Simulation summary

With transition-state theory on r2SCAN+rVV10, we obtain for the reaction O-H* + AlMe3 → O-AlMe2* + CH4 (first ligand exchange) on amorphous InGaZnO4 with 6.9 OH per nm² (1.16 nm² cell) (remark: this method missed its lab check on barriers; one patch of a glass that a learned potential made) a log10 of the rate coefficient in s⁻¹ for crossing the barrier out of the adsorbed state at 100 °C of 7.6, a log10 of the rate coefficient in s⁻¹ for crossing the barrier out of the adsorbed state at 200 °C of 8.6, a log10 of the rate coefficient in s⁻¹ for crossing the barrier out of the adsorbed state at 300 °C of 9.3 and a log10 of the rate coefficient in s⁻¹ for crossing the barrier out of the adsorbed state at 400 °C of 9.8.